r2SCAN meta-GGA predicts that VPd2Au2 in I4/mmm, tetragonal has a plasma energy of 4.73 eV, an rms Fermi velocity ⟨v_F²⟩^(1/2) of 4.34 ×10⁵ m/s, an interconnect figure of merit ρλ of 10.9 ×10⁻¹⁶ Ω m², a lowest free-carrier plasma energy of 3.33 eV, a Drude plasma energy (maximum over directions) of 5.30 eV and a figure of merit ρλ along the optimal transport axis of 8.85 ×10⁻¹⁶ Ω m².

r2SCAN meta-GGA gives La2Nb2O5S2 in I4/mmm, tetragonal a plasma energy of 2.54 eV, an rms Fermi velocity ⟨v_F²⟩^(1/2) of 4.74 ×10⁵ m/s, an interconnect figure of merit ρλ of 36.7 ×10⁻¹⁶ Ω m², a lowest free-carrier plasma energy of 0.02 eV, a Drude plasma energy (maximum over directions) of 3.11 eV and a figure of merit ρλ along the optimal transport axis of 24.5 ×10⁻¹⁶ Ω m².

r2SCAN meta-GGA predicts that Hf2V2Ru in I4/mmm, tetragonal has a plasma energy of 3.05 eV, an rms Fermi velocity ⟨v_F²⟩^(1/2) of 3.33 ×10⁵ m/s, an interconnect figure of merit ρλ of 19.8 ×10⁻¹⁶ Ω m², a lowest free-carrier plasma energy of 1.77 eV, a Drude plasma energy (maximum over directions) of 3.53 eV and a figure of merit ρλ along the optimal transport axis of 15.0 ×10⁻¹⁶ Ω m².

r2SCAN meta-GGA predicts that LaNiPdGa2 in P4/nmm, tetragonal has a plasma energy of 4.04 eV, an rms Fermi velocity ⟨v_F²⟩^(1/2) of 3.61 ×10⁵ m/s, an interconnect figure of merit ρλ of 12.0 ×10⁻¹⁶ Ω m², a lowest free-carrier plasma energy of 2.76 eV, a Drude plasma energy (maximum over directions) of 4.54 eV and a figure of merit ρλ along the optimal transport axis of 9.32 ×10⁻¹⁶ Ω m².

r2SCAN meta-GGA predicts that ScZrCo2 in Fm-3m has a plasma energy of 4.58 eV, an rms Fermi velocity ⟨v_F²⟩^(1/2) of 5.61 ×10⁵ m/s, an interconnect figure of merit ρλ of 13.4 ×10⁻¹⁶ Ω m² and a degree of spin polarization of the current of 60 %.

r2SCAN+rVV10 gives CsCuPaTe4 in P21/m, monoclinic a plasma energy of 2.01 eV, an rms Fermi velocity ⟨v_F²⟩^(1/2) of 5.60 ×10⁵ m/s, an interconnect figure of merit ρλ of 70.5 ×10⁻¹⁶ Ω m², a lowest free-carrier plasma energy of 0.06 eV, a Drude plasma energy (maximum over directions) of 3.49 eV and a figure of merit ρλ along the optimal transport axis of 23.5 ×10⁻¹⁶ Ω m².

r2SCAN meta-GGA gives CaY2Ag in P4mm, tetragonal a plasma energy of 2.68 eV, an rms Fermi velocity ⟨v_F²⟩^(1/2) of 4.04 ×10⁵ m/s, an interconnect figure of merit ρλ of 30.8 ×10⁻¹⁶ Ω m², a lowest free-carrier plasma energy of 1.32 eV, a Drude plasma energy (maximum over directions) of 3.14 eV and a figure of merit ρλ along the optimal transport axis of 23.1 ×10⁻¹⁶ Ω m².

r2SCAN meta-GGA gives Mg2Ni3Ge2 in Pmma, orthorhombic a plasma energy of 3.39 eV, an rms Fermi velocity ⟨v_F²⟩^(1/2) of 3.98 ×10⁵ m/s, an interconnect figure of merit ρλ of 18.0 ×10⁻¹⁶ Ω m², a lowest free-carrier plasma energy of 2.38 eV, a Drude plasma energy (maximum over directions) of 3.96 eV and a figure of merit ρλ along the optimal transport axis of 14.0 ×10⁻¹⁶ Ω m².

r2SCAN meta-GGA predicts that PdAg2F in P-6m2, hexagonal has a plasma energy of 4.19 eV, an rms Fermi velocity ⟨v_F²⟩^(1/2) of 5.68 ×10⁵ m/s, an interconnect figure of merit ρλ of 18.3 ×10⁻¹⁶ Ω m², a lowest free-carrier plasma energy of 1.83 eV, a Drude plasma energy (maximum over directions) of 4.97 eV and a figure of merit ρλ along the optimal transport axis of 13.2 ×10⁻¹⁶ Ω m².

r2SCAN+U gives VW4O12 in Fmmm a plasma energy of 2.35 eV, an rms Fermi velocity ⟨v_F²⟩^(1/2) of 6.14 ×10⁵ m/s, an interconnect figure of merit ρλ of 54.8 ×10⁻¹⁶ Ω m², a lowest free-carrier plasma energy of 0.39 eV, a Drude plasma energy (maximum over directions) of 4.04 eV and a figure of merit ρλ along the optimal transport axis of 18.7 ×10⁻¹⁶ Ω m².

r2SCAN meta-GGA predicts that YbRh3C in Pm-3m, cubic has a plasma energy of 2.27 eV, an rms Fermi velocity ⟨v_F²⟩^(1/2) of 1.27 ×10⁵ m/s and an interconnect figure of merit ρλ of 16.4 ×10⁻¹⁶ Ω m².

r2SCAN meta-GGA gives Gd2Ni2In in Cmmm, orthorhombic a plasma energy of 3.75 eV, an rms Fermi velocity ⟨v_F²⟩^(1/2) of 4.35 ×10⁵ m/s, an interconnect figure of merit ρλ of 16.4 ×10⁻¹⁶ Ω m², a lowest free-carrier plasma energy of 2.65 eV, a Drude plasma energy (maximum over directions) of 4.42 eV and a figure of merit ρλ along the optimal transport axis of 11.9 ×10⁻¹⁶ Ω m².